Simulation summary

crystal  system  theory  remark  out-of-plane distance between metal-ion layers 1 and 2, numbered from the termination with the higher vacuum level [angstrom]  out-of-plane distance between metal-ion layers 2 and 3, numbered from the termination with the higher vacuum level [angstrom]  out-of-plane distance between metal-ion layers 3 and 4, numbered from the termination with the higher vacuum level [angstrom]  out-of-plane distance between metal-ion layers 4 and 5, numbered from the termination with the higher vacuum level [angstrom]  out-of-plane distance between metal-ion layers 5 and 6, numbered from the termination with the higher vacuum level [angstrom]  out-of-plane distance between metal-ion layers 6 and 7, numbered from the termination with the higher vacuum level [angstrom]
a free-standing (110) film of 8 cation layers cut from monoclinic (P21/c) Hf0.5Zr0.5O2  Hf and Zr in alternate planes, with 1 × (3 O replaced by 2 N) on each face per 38 Å² cell  r2SCAN+rVV10  not checked against measurements  1.493  2.035  1.564  2.095  1.546  2.066